Computed values

Mg32InBi26 (space group P-31m), (0001) surface, slab: large
functional: r²SCAN
*NH3 adsorption energy ΔE from r2SCAN: -0.43 eV

In8Ga6AlMoF32 (space group P2/m)
functional: r²SCANh
calculated band gap: 3.1 eV

AlZnBO4 (space group #62)
functional: HSE06
calculated direct band gap: 6.35 eV

LiZr2N3 (space group C2/m)
functional: r²SCAN
optical dielectric constant calculated with r2SCAN: 9.21

CuGd2TlO4 (space group #164)
functional: r²SCAN+U+rVV10
Wulff-averaged surface energy: 0.52 J m⁻²
fraction of the Wulff shape covered by the predominant {hkl} family: 55 %
Wulff shape flatness: 2.84
elongation of the equilibrium morphology: 1
sphericity of the Wulff shape: 0.74
formation energy of a 5 nm nanoparticle: -2.466 eV per atom

coesite (SiO2) (space group #15), interstitial Na atom (Na(i))
functional: the study of a defect (r²SCAN, against HSE06's band edges, with one trapped carrier's self-interaction removed)
defect formation energy E_f (EF at midgap, most favorable chemical potentials): 0.99 eV
E_f(Na_i) at EF = E_VBM + Eg/2 with μ_Na at its elemental value: -0.01 eV

CaTeO4 (space group #13)
functional: r²SCAN
elastic shear modulus: 52 GPa
Young's modulus (Y): 134 GPa

WPrN3 (space group #62), (100) face
functional: r²SCAN
surface energy: 1.3 J m⁻²

SnSrAs (space group #129)
functional: r²SCAN+rVV10
mass per unit volume: 5.23 g/cm^3
energy relative to the most stable decomposition products: -9 meV atom⁻¹
crystal binding energy relative to isolated atoms: 3.73 eV per atom
total DOS at the Fermi energy: 0.29 per eV per atom

ScBiO4 (space group #65), (010) face
functional: HSE06, as a correction to r²SCAN+rVV10
ionization energy (HSE06): 8.61 eV
electron affinity χ calculated with HSE06: 6.81 eV

Sn10In12Mg2PTe23 (space group #44), (103) face
functional: r²SCAN
r2SCAN-calculated energy of nondissociative adsorption of H2O: -0.86 eV

Sn5PbPd3 (space group #129)
functional: r²SCAN
net magnetization: 0.0 Bohr magnetons per atom

Co2MnSi2 (space group #164)
functional: r²SCAN
mass per unit volume: 6.26 g/cm^3
energy relative to the most stable decomposition products: 156 meV atom⁻¹
crystal binding energy relative to isolated atoms: 4.72 eV per atom
total DOS at the Fermi energy: 0.42 per eV per atom

K4Zn5Mo6O25 (space group R3)
functional: r²SCAN
mass per unit volume: 3.44 g/cm^3
crystal binding energy relative to isolated atoms: 4.88 eV per atom

TiO2-II
functional: r²SCAN
Young's modulus (Y): 247 GPa
measured: TiO2 (phase not stated): Young's modulus = 283 GPa (298 K, isotropic average from single-crystal elastic constants)

La4Ga2O9 (space group P21/c), (11-1) surface
functional: r²SCAN
remark: on (11−1), nearest to O
r2SCAN activation energy for dissociation of adsorbed H2: 0.13 eV
r2SCAN TS energy for H2 dissociation relative to the gas-phase molecule and clean surface: -0.05 eV